Simulation summary

With PET-MAD-S 1.6 (machine-learned potential), we obtain for cubic Y6Al2N (yttrium aluminum nitride) in Fm-3m, no. 225 a bulk modulus B of 66 GPa.